First-principles data

amorphous MoO₃ with 4.1 × 10¹⁴ OH/cm² (model of Mo native oxide), reaction O-H* + HfCp(OMe)3 → O-Hf(OMe)3* + CpH (HfCp(OMe)3 = (cyclopentadienyl)trimethoxohafnium), 1.46 nm² periodic slab model | r2SCAN+rVV10 (remark: this method missed its lab check on barriers; includes a rearrangement of the surface; one patch of a glass that a learned potential made) | activation barrier (from the adsorbed state): 1.08 eV
layered hexagonal (held flat) AlN with Mg on 8.33% of the cation sites and Si on 8.33% of the cation sites, stress-free, one quasi-random Al40Mg4Si4N48 cell | r2SCAN+rVV10 | effective coordination number of N: 4.6 | mean bond length of N: 1.940 Å
Mo-substitutional Al in freestanding ML 2H-MoTe₂ | r2SCAN+rVV10 (remark: such values missed their lab check) | transition level above valence band (-1/-2): 1.29 eV | transition level below conduction band (-1/-2): -0.11 eV | transition level relative to the vacuum level (-1/-2): -3.79 eV
hydrogen-occupied oxygen vacancy (one H) in amorphous InGaZnO₄ | r²SCAN (remark: a learned potential made the glass; not checked against measurements; in r2SCAN it would probably ionise first at some sites) | standard deviation over sites of the lowest single-hop barrier (charge +1, from H on metal to a hydroxyl): 0.25 eV | standard deviation over sites of the lowest single-hop barrier (charge +1, H moves among the metals): 0.64 eV